Formula, Symmetry, Case, Theory, Remark, Computed minimum direct band gap [eV]
AuCs5O2Te, No. 123, "uniaxial [001] strain of +1.5%, laterally clamped", LDA, -, 0.994
ordered WS1.5Se0.5, No. 8, "biaxial ε_∥ = +1.2%, (100) plane", r2SCAN+rVV10, -, 1.699
O7Sn2Ta2, No. 12, "biaxial ε_∥ = +3%, (001) plane", HSEsol, -, 2.819
ZnHg2S3, Cc, -, GGA-PBEsol, -, 0.148
In2O6Sr3, No. 139, "biaxial ε_∥ = -0.75%, (001) plane", HSE, -, 3.250
Cd2Pb3S3Se2, No. 44, -, AK13, -, 1.836
BeCdHgTe3, P3m1, -, LDA (VWN), -, 0.260
AlLaS3, No. 167, uniaxial [1-100] strain of +3%, HSE, "doubtful: the cells may differ in a second way, such as a distortion that only some of them made, so their differences needn't come from the stated change", 2.205